First-principles data

Mn₃Fe₃Sn₂ (P-6m2, No. 187) / DFT (PBE) / net magnetization: 1.50 μ_B/atom
SiGe₇ (Pmm2, No. 25) / r2SCAN meta-GGA / mean atomic volume: 22.5 Å3/atom
Pb₂SSe, free-standing 2D crystal, uniaxial strain εxx = +1%, x ∥ shortest lattice vector / DFT (PBEsol) / transverse in-plane strain ε_trans: -0.639 %
LiAlO₂ (P4₁2₁2, No. 92) / HSE06 hybrid DFT / theoretical lowest direct bandgap: 6.488 eV